* orthorhombic CuLaBaTe3 in Cmcm: r²SCAN+rVV10 distance to the next valence band 0.00 eV
* cubic SnHfSr2O6 in Fm-3m: r²SCAN distance to the next valence band 0.00 eV
* monoclinic Au2Se4O11 in C2/c: r²SCAN distance to the next valence band 0.00 eV
* C22H18Cr2HgO10 in P-1: r²SCAN+rVV10 distance to the next valence band 0.07 eV
* C24H23NO5S in P1: r²SCAN+rVV10 distance to the next valence band 0.76 eV
* triclinic CsPH2Cl8 in P-1: r²SCAN+rVV10 distance to the next valence band 0.07 eV
* rhombohedral PbCs6Cl8 in R-3: r²SCAN+rVV10 distance to the next valence band 0.44 eV
* trigonal PtLiRbCl6 in P312: r²SCAN+rVV10 distance to the next valence band 0.01 eV
* cubic IrNaRb2O6 in Fm-3m: r²SCAN distance to the next valence band 0.00 eV
* trigonal SnInAsSe in P3m1: r²SCAN+rVV10 distance to the next valence band 0.91 eV
* triclinic C22H26N4O2S2 in P-1: r²SCAN+rVV10 distance to the next valence band 0.22 eV
* cubic K3SbO3 in P213: r²SCAN distance to the next valence band 0.00 eV
* trigonal CdMgSrBr6 in P-31c: r²SCAN+rVV10 distance to the next valence band 0.00 eV
* rhombohedral Al2MgTe4 in R-3m: r²SCAN+rVV10 distance to the next valence band 0.00 eV
* monoclinic VBaRbSe4 in P21/m: r²SCAN+rVV10 distance to the next valence band 0.09 eV
* rhombohedral RhLa3O6 in R-3: r²SCAN distance to the next valence band 0.00 eV
* rhombohedral TmDy3Li4Te8 in R-3m: r²SCAN+rVV10 distance to the next valence band 0.00 eV
* CsY(BH4)4 in I41/a: r²SCAN distance to the next valence band 0.00 eV
* triclinic As2P in P1: r²SCAN distance to the next valence band 0.09 eV
* triclinic C6H12O12·2H2O in P-1: r²SCAN+rVV10 distance to the next valence band 0.48 eV
* monoclinic Zr2ON2 in Cm: r²SCAN distance to the next valence band 0.04 eV
* RbAgCrO4 in P31c: r²SCAN distance to the next valence band 0.00 eV
* triclinic C27H26O5S in P1: r²SCAN+rVV10 distance to the next valence band 0.33 eV
* triclinic C13H21NO2 in P-1: r²SCAN+rVV10 distance to the next valence band 0.03 eV